Computed values

Within LAK ΔSCF on r2SCAN geometries, an O atom (neighbours Ga at 1.91 Å (which has 5 O), Ga at 1.97 Å (5 O), Ga at 1.97 Å (6 O); 2.43 Å from the defect) at interstitial H (charge -1; as H on metal; nearest metals Zn at 1.6 Å, Ga at 1.8 Å, Ga at 2.6 Å, Ga at 3.2 Å and In at 3.2 Å) in amorphous In-Ga-Zn oxide (In:Ga:Zn = 1:2:1) (remark: not checked against measurements; a learned potential made the glass; usually not the lowest form at this charge; includes a lasting rearrangement of the glass; without the cell's charged background, about 0.2 eV higher per unit of positive charge) is found to have a core-level O 1s binding-energy shift (relative to its element's mean in the defect-free film) of -0.51 eV.

Within r2SCAN ΔSCF on r2SCAN+rVV10 geometries, an F atom (bonded to Xe) of intact adsorbed XeF2 on fluorinated monoclinic HfO2(-111), with 18.3 F per nm² (coverage 0.76 per nm²) (remark: not checked against measurements; the surface is metastable, as it has a lower form; a bond of the surface opens) is found to have an initial-state part of the F 1s shift (relative to F bonded to Xe in gaseous XeF2) of 2.37 eV.

a dangling bond of Ge3≡Ge• type near the Ge(001)/Al$_{2}$O$_{3}$ interface (0.7 Å into the Ge from interface 1, the upper (001) face of Ge against Al2O3, total charge 0, reaction: Ge-H → bare Ge + H on a nearby anion) was studied in RPBE + transition-state theory with a kT/h prefactor (remark: one path at one site in one model; not checked against measurements), where its log10 of the zero-point-corrected reverse rate per second (at 125 °C) equals -1.5 and its log10 of the zero-point-corrected reverse rate per second (at 400 °C) equals 4.6.

Au migration by the vacancy mechanism in ScAl (Pm-3m) (on Al's site, paired with a vacancy of Al, rich limits set by the pure elements or spontaneous vacancies, ignoring other compounds) was studied in optB86b-vdW on r2SCAN geometries (remark: the same calculation in r2SCAN missed its lab check; the whole cell distorts, so it may depend on the cell's size; an upper bound; diffusion in real samples may be far faster), where its activation energy of diffusion with equilibrium vacancies (Sc-rich) equals 2.82 eV and its activation energy of diffusion with equilibrium vacancies (Al-rich) equals 3.77 eV.

V_O + N near the interface of a-SiO$_{2}$ on a-InGaZnO$_{4}$ (model 2) (1.3 Å into the a-InGaZnO$_{4}$ from interface 2) was studied in HSE06 (remark: one site in one model; a lower structure may be missing; the defect moves or rebonds away from this site; includes a wider rearrangement of the stack; not checked against measurements), where its binding energy (positive if bound) relative to a free N atom (charge +2 before and after) equals 2.61 eV.

Within harmonic transition-state theory on RPBE//rev-vdW-DF2, the elementary step Al(C$_{2}$H$_{5}$)$_{3}$* ⟶ Al(C$_{2}$H$_{5}$)$_{2}$* + C$_{2}$H$_{5}$* on RuAl(100) (Al termination) precovered with 7.4 CO/nm² (supercell area of 1.07 nm²) (remark: the layer rearranges into a lower form than its reference; the barrier may be too high, as the path starts above the reactants' lowest state; the surface itself rearranges; the layer rearranges into a higher form than its reference, and a lower one may exist; an earlier saddle may be higher; may be too fast, as any rise to the separated fragments isn't counted; the reactant is unbound in this method, so this means little) is found to have a log10 of the forward rate constant in s⁻¹ (200 °C) of -3.4, a log10 of the forward rate constant in s⁻¹ (300 °C) of -0.7 and a log10 of the forward rate constant in s⁻¹ (400 °C) of 1.3.

Within DD-RSH-CAM, interstitial Au in HfZrO4 (P21) (an ordered alloy) (remark: this charge state isn't settled) is found to have a distance from the Au atom to its nearest neighbour, O (charge -2) of 2.47 Å and a distance from the Au atom to its nearest neighbour, Zr (charge -3) of 2.43 Å.

Within rev-vdW-DF2, the reaction Ir(CH2CCH2)(CO)3* → Ir(CO)3* + CH2CCH2* on Ir(111) precovered with 6.2 CH3C per nm² (1.61 nm² cell) (remark: this method puts whole depositions too far uphill; an adsorbed state may be short-lived) is found to have a reaction energy (each species adsorbed separately) of -0.67 eV.

Within r²SCAN, an O atom (bonded to 1 In and 3 Zn; 2.95 Å from the defect) at interstitial H (charge -1; as H on metal; nearest metals In at 1.8 Å, In at 1.9 Å, Zn at 2.9 Å, Zn at 3.0 Å and Zn at 3.2 Å) in amorphous InZnO_x (In/Zn = 1/1) (remark: not checked against measurements; a learned potential made the glass; usually not the lowest form at this charge; without the cell's charged background, about 0.2 eV higher per unit of positive charge; with the core hole its sign may differ) is found to have an initial-state O 1s binding-energy shift (relative to its element's mean in the defect-free film) of -0.33 eV and an initial-state O 1s binding-energy shift (relative to the same atom without the defect) of -0.24 eV.

A nearest-neighbor F$_\text{O}$–F$_\text{O}$ pair in rutile TiO$_{2}$ (charge +1, spin 1/2, about C1 symmetry, nucleus: O with 3 Ti at 1.86 to 2.04 Å, 2.04 Å from the atom with the most spin) was studied in r2SCAN on HSE06 geometries (remark: this charge is never the stable one; in a test radical the isotropic part was over 25% off the all-electron value), where its isotropic ¹⁷O hyperfine coupling a equals 3.32 MHz and its axial ¹⁷O hyperfine coupling b (A∥ = a + 2b) equals -1.77 MHz.

Within transition-state theory on rev-vdW-DF2//r2SCAN+rVV10, the etch step (*O)SiF3 + H2O(g) → *OH + SiF3(OH)(g) (H2O breaking the last Si-O back bond; once the site has reacted with 1 HF) on α-quartz SiO2(0001) with 9.7 F per nm² (1.44 nm² cell) (remark: r2SCAN+rVV10 missed its lab check on barriers) is found to have a log10 of the rate of crossing the barrier in s⁻¹ (from the gas at 1 Torr, per free site, 25 °C) of -11.1, a log10 of the rate of crossing the barrier in s⁻¹ (from the gas at 1 Torr, per free site, 250 °C) of -5.7, a log10 of the rate of crossing the barrier in s⁻¹ (from the gas at 1 Torr, per free site, 600 °C) of -2.7, a log10 of the rate constant of crossing the barrier in s⁻¹ (from the adsorbed state, 25 °C) of -5.2 and a log10 of the rate constant of crossing the barrier in s⁻¹ (from the adsorbed state, 250 °C) of 1.7.

Au on In's site in bixbyite In2O3 (Ia-3) (S6-symmetric In site, neutral, 1e20 defects/cm³) was studied in r2SCAN + T-matrix and Boltzmann transport (remark: this method missed its lab check), where its reduction of the lattice thermal conductivity at 300 K equals 12 % and its added thermal resistivity at 300 K equals 11 m K/kW.

Within rev-vdW-DF2, an ordered monolayer of the alkyne C10H18 (R-C≡CH → RCC* + ½ H2, R = octyl) on bare Ta(110) surface (areal density 4.35 nm⁻², 1-molecule supercell) (remark: not checked against measurements) is found to have a reaction energy per molecule (from the uncoated surface and the gas, negative if favourable) of -4.56 eV, a reaction energy per area (from the uncoated surface and the gas, negative if favourable) of -19.8 eV/nm² and a work function of the uncoated surface of 5.03 eV.

A V$_\text{Os}^{0}$ center in OsAl (Pm$\bar{3}$m) (chemical potentials bounded by the elemental phases or spontaneous vacancy formation, competing compounds not considered) was studied in RPBE on r2SCAN geometries (remark: not checked against measurements), where its formation energy (Os-rich) equals 1.25 eV and its formation energy (Al-rich) equals 0.53 eV.

the gas-phase reaction H2O + SiCl(OSiH3)3 → HCl + Si(OH)(OSiH3)3 (second reactant: a molecular model of a chloride; surface modeled: silica) was studied in ωB97M-V//ωB97X-D3(BJ) (remark: not checked against measurements), where its Gibbs energy of reaction at 100 °C and 1 bar equals -14.6 kJ/mol, its Gibbs energy of reaction at 200 °C and 1 bar equals -15.2 kJ/mol, its Gibbs energy of reaction at 300 °C and 1 bar equals -16.0 kJ/mol and its Gibbs energy of reaction at 400 °C and 1 bar equals -16.9 kJ/mol.

Within optB88-vdW//rev-vdW-DF2, the splitting of surface-bound Ta(CH$_{3}$O)$_{4}$(NH$_{2}$) into surface-bound Ta(CH$_{3}$O)$_{4}$ and NH$_{2}$ on the nitrogen-terminated (10$\bar{1}$1) face of the epsilon phase of TaN (remark: this method puts whole depositions too far uphill; a bond is so stretched that an adsorbate may be little more than its pieces) is found to have a reaction energy (each species adsorbed separately) of -1.37 eV.

Within r2SCAN on r2SCAN+rVV10 geometries, the reaction Si-O + HCl → Si-Cl + H-O of one molecule with one Si-O bond in amorphous Si4O5N2 (at one 1.64 Å bond picked for a low transition state and for a low product, with the attacked Si bonded to 3 O and 1 N, and the leaving O to 2 Si at an angle of 94° to the bond) (remark: not checked against measurements; a learned potential made the glass) is found to have an energy of the molecule beside the bond before it reacts (relative to the free gas and the empty glass) of -0.20 eV.

Within r²SCAN, an O atom (bonded to 2 In and 1 Ga; to 2 In and 2 Ga without the defect; 3.56 Å from the defect) at an O vacancy holding two H (charge +2; as one H on metal and a hydroxyl; the missing O was bonded to 3 Ga; nearest metals Ga at 1.5 Å, Zn at 2.9 Å, Ga at 3.0 Å, Ga at 3.0 Å and Ga at 3.0 Å) in amorphous In-Ga-Zn oxide (In:Ga:Zn = 1:4:1) (remark: not checked against measurements; a learned potential made the glass; includes a lasting rearrangement of the glass; without the cell's charged background, about 0.2 eV higher per unit of positive charge; with the core hole its sign may differ) is found to have an initial-state O 1s binding-energy shift (relative to its element's mean in the defect-free film) of -0.26 eV and an initial-state O 1s binding-energy shift (relative to the same atom without the defect) of -0.09 eV.

Within r²SCAN, an O atom (bonded to 1 Ga and 3 Zn; 3.27 Å from the defect) at an O vacancy (charge +2; the missing O was bonded to 2 Ga and 1 Zn; nearest metals Zn at 2.0 Å, Ga at 2.2 Å, Ga at 2.9 Å, Zn at 3.3 Å and Ga at 3.5 Å) in amorphous GaZnO_x (Ga/Zn = 1/1) (remark: such values missed their lab check; a learned potential made the glass) is found to have a quadrupole coupling C_Q of ¹⁷O of -2.96 MHz and a field-gradient asymmetry η of 0.88.

aqueous-phase oxidation by H$_{2}$O$_{2}$ of the Si-H bond in silicon modeled as a Si(SiH$_{3}$)$_{3}$-H cluster (single-step oxidation in 1 M etchant, 6 extra water molecules treated explicitly) was studied in B3LYP-D4/C-PCM (remark: this method missed its lab check), where its Gibbs energy rise at 25 °C (between the two points that set ωB97M-V's barrier) equals 138.4 kJ/mol.

the gas-phase oxidative addition W(CO)5 + HF → WHF(CO)5 was studied in PBE0-D3(BJ)//ωB97X-D3(BJ) (remark: the same calculation in ωB97M-V missed its lab check on activation energies), where its activation enthalpy at 298 K (from separated reactants, singlet path) equals 60.4 kJ/mol.

Within optB88-vdW//rev-vdW-DF2, adsorbed CH$_{2}$NH on the Al/Cu-terminated (001) facet of the η2 phase of CuAl (lattice parameters a > c > b) (remark: the same calculation in rev-vdW-DF2 missed its lab check on binding energies) is found to have a harmonic free energy of adsorption at 10 Pa (200 °C) of -0.94 eV, a harmonic free energy of adsorption at 10 Pa (300 °C) of -0.67 eV and a harmonic free energy of adsorption at 10 Pa (400 °C) of -0.40 eV.

Within RPBE//rev-vdW-DF2, the elementary step Si$_{2}$H$_{6}$(ads) + Cl(ads) → SiH$_{3}$SiH$_{2}$(ads) + HCl(ads) on Si-terminated CoSi$_{2}$(111) at a precoverage of 9.0 Cl nm⁻² (supercell area of 1.12 nm²) (remark: the surface itself rearranges; the layer rearranges into a higher form than its reference, and a lower one may exist; an adsorbed state may be short-lived; the barrier may be too high, as the path starts above the reactants' lowest state; may include a further rebuilding of the surface) is found to have a reverse activation barrier from the separately adsorbed products of 1.85 eV.

A Zn atom (bonded to 4 O; 3.93 Å from the defect) at interstitial H (charge -1; as a hydroxyl; nearest metals Zn at 2.4 Å, Zn at 2.5 Å, Zn at 2.5 Å, Zn at 2.6 Å and Ga at 2.8 Å) in amorphous GaZnO_x (Ga/Zn = 1/5) was studied in r²SCAN (remark: such values missed their lab check; a learned potential made the glass; metals trap two of the electrons, and in HSE06 such forms are almost never as stable as charge +1; includes a lasting rearrangement of the glass), where its quadrupole coupling C_Q of ⁶⁷Zn equals -13.7 MHz and its field-gradient asymmetry η equals 0.37.